Calculated properties

We ran LDA on r²SCAN+rVV10 geometries on polar o-HfO2 (110) (bulk Pmn2_1, free-standing slab, 5 cation layers) (indexed on a 3.4 × 5.1 × 3.8 Å cell, in-plane lattice relaxed, with areas as cut, bare) (remark: not checked against measurements) and found that its parent bulk phase energy with the monoclinic (P21/c) bulk set to zero is 101.0 meV per cation.
We ran harmonic transition-state theory on optB88-vdW//rev-vdW-DF2 on the reaction Al(N(CH3)2)3* + Ti(CH3)Cl3* → Al(N(CH3)2)3Cl* + Ti(CH3)Cl2* on Al-terminated γ-TiAl(110) (remark: the same calculation in rev-vdW-DF2 missed its lab check on barriers) and found that its log10 k_fwd (s⁻¹ per site, unit coverages) at 200 °C is 1.6, its log10 k_fwd (s⁻¹ per site, unit coverages) at 300 °C is 3.6, its log10 k_fwd (s⁻¹ per site, unit coverages) at 400 °C is 5.1 and its log10 of the reverse rate coefficient in s⁻¹ per surface site at 300 °C, for unit coverages of the reacting species is 6.9.